DFT results

A P substitutional on Se (P_Se) (site 1 of 2) in Pd3Se4 (No. 166) (on 1 of 16 sublattice sites) was studied in TM, where its near-Fermi-level density of states (DOS, window half-width ≈ 0.4 eV) equals 0.426 states/eV per atom.

Within MVS, an Al substitutional on Mg (Al_Mg) in Mg2PdNi (No. 123) (on 1 of 16 sublattice sites) is found to have a near-Fermi-level density of states (DOS, window half-width ≈ 0.4 eV) of 0.393 states/eV per atom.

Within AM05, a Ge substitutional on Ni (Ge_Ni) in delta-Al3Ni2 (No. 164) (on 1 of 12 sublattice sites) is found to have a near-Fermi-level density of states (DOS, window half-width ≈ 0.4 eV) of 0.230 states/eV per atom.

Within r2SCAN meta-GGA, a neutral Ge vacancy (V_Ge) (site 3 of 7) in SnGe11 (No. 25) (24-atom supercell) is found to have a near-Fermi-level density of states (DOS, window half-width ≈ 0.4 eV) of 0.173 states/eV per atom.

A Bi substitutional on As (Bi_As) (next to 6 Zr) in HfZr3Sb2As2 (No. 156) (on 1 of 8 sublattice sites) was studied in r2SCAN meta-GGA, where its near-Fermi-level density of states (DOS, window half-width ≈ 0.4 eV) equals 0.337 states/eV per atom.

Within HSE12s, a Zn substitutional on Au (Zn_Au) (next to 1 Au, 4 Bi, 4 Cu and 1 Sn) in Au2Cu2SnBi (No. 107) (on 1 of 10 sublattice sites) is found to have a near-Fermi-level density of states (DOS, window half-width ≈ 0.4 eV) of 0.301 states/eV per atom.

NpH2 (Fm-3m) was studied in PBEsol+SOC (remark: not the ground state), where its near-Fermi-level density of states (DOS, window half-width ≈ 0.4 eV) equals 1.404 states/eV per atom, its highest spin magnetic moment among all atomic sites equals 3.127 Bohr magnetons and its highest atom-resolved orbital moment m_L in absolute value equals 2.879 Bohr magnetons.

TaMnNi3Rh3 (No. 38) was studied in r2SCAN meta-GGA, where its near-Fermi-level density of states (DOS, window half-width ≈ 0.4 eV) equals 0.713 states/eV per atom, its DOS spin polarization near E_F equals -6.39 %, its highest spin magnetic moment among all atomic sites equals 3.755 Bohr magnetons and its energy of mixing ΔE_mix (reference states: TaMnRh6 and TaMnNi6, both in space group P4/mmm) equals -12.02 meV atom⁻¹.

A Sn substitutional on Sb (Sn_Sb) (site 3 of 3) in La2Ir3AgSb4 (No. 21) (on 1 of 12 sublattice sites) was studied in r²SCAN-L, where its near-Fermi-level density of states (DOS, window half-width ≈ 0.4 eV) equals 0.491 states/eV per atom.

Within HSE12s, a neutral Zn vacancy (V_Zn) in Mg5ZnIn2 (No. 12) (32-atom supercell) is found to have a near-Fermi-level density of states (DOS, window half-width ≈ 0.4 eV) of 0.341 states/eV per atom.

Within r2SCAN meta-GGA, a neutral Fe-on-Pt antisite in Fe3Pt (Pm-3n) (32-atom cell) is found to have a near-Fermi-level density of states (DOS, window half-width ≈ 0.4 eV) of 0.491 states/eV per atom, a DOS spin polarization near E_F of -45.68 %, a net spin magnetisation per cell of 75.69 Bohr magnetons and a highest spin magnetic moment among all atomic sites of 3.077 Bohr magnetons.

Neutral antisite Au on the Mg sublattice (Au_Mg) in Mg2Y3Au3Zn (No. 8) (27-atom supercell) was studied in GGA-PBEsol (remark: doubtful: it relaxed to a cell whose proportions differ from the given one's by over 8%), where its near-Fermi-level density of states (DOS, window half-width ≈ 0.4 eV) equals 0.708 states/eV per atom.

V4Co3Pd3 (No. 6) was studied in AM05, where its near-Fermi-level density of states (DOS, window half-width ≈ 0.4 eV) equals 1.309 states/eV per atom, its DOS spin polarization near E_F equals 0.12 % and its highest spin magnetic moment among all atomic sites equals 0.055 Bohr magnetons.

ZrTa2NbN4 (No. 187) was studied in GGA-PBEsol, where its near-Fermi-level density of states (DOS, window half-width ≈ 0.4 eV) equals 0.246 states/eV per atom.

Within DFT-LDA, Sn2GeSi (No. 8) (remark: doubtful: the average over energy may be far from the value at the Fermi level itself, and can even change the other way) is found to have a near-Fermi-level density of states (DOS, window half-width ≈ 0.4 eV) of 0.065 states/eV per atom.

Within HSE06 hybrid DFT, a neutral V vacancy (site 2 of 7) in V13Pd3 (Amm2) (32-atom cell) is found to have a near-Fermi-level density of states (DOS, window half-width ≈ 0.4 eV) of 0.718 states/eV per atom.